First-principles data

## Li4Si2H (Cmmm)
DFT (r2SCAN) results
V/N: 13 A^3/atom